Simulation summary

Bi2S2Se, Br substituting for Se in a sheet, 1 in 7 by r²SCAN => electron work function 4.7 eV
Au2Ag8In (C2/m), (001) surface, 18.7 Å film by AM05 => electron work function 4.0 eV
Ba2PSb2Sc2 (I4/mmm), (100) surface, d_slab = 7.4 Å by r²SCAN => electron work function 2.9 eV
Ag8Au3 (C2/m), (100) surface, d_slab = 8.7 Å by AM05 => electron work function 4.1 eV
Au4BiPd4, (100)-oriented slab, slab thickness of about 9 Å, surface indexed in the ordered cell by LDA => electron work function 4.9 eV
AlGa2 (P4/mmm), (001) surface, d_slab = 18.4 Å by LDA => electron work function 4.4 eV
Ir2MgY3 (P4/mmm), (110) surface, d_slab = 9.8 Å by HSE06 => electron work function 3.4 eV
indium (P6_3/m), (11-20) surface, d_slab = 8.8 Å by BLYP => electron work function 3.3 eV; vs measured: In (phase not stated): work function 4.12 eV (polycrystal or average over low-index faces)